{"compound": "amorphous Ga-Zn oxide (Ga:Zn = 1:2)", "system": "Ga atom (with a share of the trapped electrons; neighbours O at 1.86, 1.88 and 2.12 Å; nearest metal Zn at 2.49 Å; 1.48 Å from the defect) at an O vacancy (charge 0; the missing O was bonded to 1 Ga and 2 Zn; nearest metals Zn at 1.4 Å, Ga at 1.5 Å, Zn at 2.2 Å, Ga at 3.2 Å and Ga at 3.5 Å)", "method": "LAK ΔSCF on r2SCAN geometries", "remark": "not checked against measurements; a learned potential made the glass", "gallium 2p core-level binding energy minus its mean value in the film without defects [eV]": -0.42}